gaseous Co(NH2)(iPr-amd), name: amido(N,N'-diisopropylacetamidinato)cobalt by ωB97M-V without VV10//ωB97X-D3(BJ) (remark: not checked against measurements) => static isotropic electronic polarizability α_iso 23.2 Å³
gaseous TeCl(NHtBu), name: (tert-butylamido)chlorotellurium by ωB97M-V without VV10//ωB97X-D3(BJ) (remark: not checked against measurements) => static isotropic electronic polarizability α_iso 16.9 Å³
gaseous Hf(OMe)4(NMe3), name: tetramethoxo(trimethylamine)hafnium by ωB97M-V without VV10//ωB97X-D3(BJ) (remark: not checked against measurements) => static isotropic electronic polarizability α_iso 23.3 Å³
gaseous V(NHMe)4, name: tetrakis(methylamido)vanadium by ωB97M-V without VV10//ωB97X-D3(BJ) (remark: not checked against measurements) => static isotropic electronic polarizability α_iso 19.7 Å³